Computed values

compound & symmetry & case & method & remark & result \\
\hline
LaAlO3 with an amorphous structure & - & one Ar atom, at one cell's bottleneck, in a ring of 5 Al and 5 O atoms, centred 1.63 Å from the nearest atom of the undisturbed glass, closest contact Ar to O 2.51 Å, at the transition state & r2SCAN+rVV10 & a learned potential made the glass; bonds of the glass change; one of the path's saddles is unconfirmed, so the barrier may be too low & highest harmonic frequency from the guest-only partial Hessian 300 cm⁻¹; 2nd highest guest harmonic frequency in the frozen-host approximation 280 cm⁻¹ \\
fluorinated m-HfO2(-111) at a coverage of 18.3 F atoms nm⁻² & - & surface Hf atom (bonded to 5 F and 2 O, and to O of the adsorbate; 1.0 Å below the adsorbate-free surface's top heavy atom) beside intact adsorbed SiMe3(OMe), coverage = 0.76/nm2 & PBEsol ΔSCF on r2SCAN+rVV10 geometries & its lab check passed, but had no case like this; the surface is metastable, as it has a lower form; a bond of the surface opens; less sure, as electrons probably drifted into a level that the hole pulls down; less sure for a transition metal in a compound & ΔBE(Hf 4f7/2) vs. the substrate peak 1.91 eV \\
hexagonal La2O3 & - & vacancy–Si defect pair (V_La–Si_La), charge -2, C1 but nearly Cs symmetry, local vibrational mode: the 2nd highest of 5, mainly a stretch of O-Si & r2SCAN & its lab check passed, but had no case like this & harmonic wavenumber ν̃ 828 cm⁻¹; harmonic LVM frequency ω with ³⁰Si instead of ²⁸Si as the defect Si atom 821 cm⁻¹; harmonic wavenumber after ¹⁶O → ¹⁸O isotopic substitution of one oxygen atom 1.65 Å from the defect's silicon 801 cm⁻¹ \\
AlAs & F-43m, No. 216 & biaxial tension, εxx = εyy, σzz = 0, z ⊥ (110) & r2SCAN & - & through-thickness strain at 0.8% equibiaxial strain -0.4 %; through-thickness strain at 2% equibiaxial strain -1.0 %; through-thickness strain at 4% equibiaxial strain -1.9 %; through-thickness strain at 6% equibiaxial strain -2.5 %; through-thickness strain at 8% equibiaxial strain -3.1 %; through-thickness strain at 10% equibiaxial strain -3.5 % \\